r2SCAN meta-GGA run on strontium dialuminate (C2/c, No. 15), Na-for-Al substitution (Na_{Al}) (site 1 of 2), 1 in every 8 substituted finished: net spin moment of the cell = 2 μB, largest spin moment on one atom = 0.672 μB
r2SCAN meta-GGA run on Zr4AlN2 (Cmcm), neutral Zr vacancy (3-fold site), 28-atom cell finished: density of states within about 0.4 eV of the Fermi level = 0.380 states/eV per atom
DFT (PBEsol) run on RbK₂SbBr₆ (R3, No. 146), I-for-Br substitution (I_{Br}) (site 2 of 2), 1 in every 18 substituted finished: lattice constant a = 8.070 Å, lattice constant c = 20.81 Å, mean distance from the doped site to its nearest neighbour = 3.019 Å, change in volume per atom = 1.035 %
vdW-DF3-opt2 run on Tl₂HfSe₃ (P2₁/m, No. 11), 2D sheet, N = 2 layers finished: electron affinity = 3.44 eV
DFT (PBEsol) run on Ga₂AlB₅N₈ (R3m, No. 160) finished: elastic constant C13 = 105.6 GPa, elastic constant C33 = 755.7 GPa, elastic constant C44 = 137.8 GPa, Poisson's ratio (Hill average) = 0.241, Vickers hardness (empirical estimate) = 25.86 GPa
r2SCAN+rVV10 run on LaNiO₆At (P312, No. 149), neutral La self-interstitial (Laᵢ), supercell of 27 atoms finished: net spin moment of the cell = 3 μB, largest spin moment on one atom = 0.871 μB
r2SCAN meta-GGA run on Sr₃Ag₃Zn₇Ga (P1, No. 1), near configuration finished: density of states within about 0.4 eV of the Fermi level = 0.410 states/eV per atom
r2SCAN meta-GGA run on GaBAs₂ (I-42d, No. 122), neutral Ga self-interstitial (Gaᵢ), 64-atom supercell, elemental reference states (remark: doubtful) finished: defect formation energy = 4.98 eV
DFT-LDA run on BaTa₂As₂O₁₁ (R-3m, No. 166), Ge-for-As substitution (Ge_{As}), Ge doping level: 25% (remark: doubtful: the cell's symmetry or starting geometry may have kept it from a lower structure) finished: largest spin moment on one atom = 0.307 μB
vdW-DF-cx run on HfMoCN (P31m, No. 157), Bi-for-Mo substitution (Bi_{Mo}) (3-fold site), 1 in every 9 substituted finished: density of states within about 0.4 eV of the Fermi level = 0.325 states/eV per atom
HSE06 hybrid DFT run on (10-10)-oriented Ta₄W₅ surface (P-3m1, No. 164), 11.7-Å-thick slab (remark: doubtful: it includes the strain energy of another functional's geometry) finished: surface energy = 3.64 J/m2
HSE06 hybrid DFT run on (110)-oriented LaYAgCu surface (F-43m, No. 216), 5.1-Å-thick slab finished: work function = 2.92 eV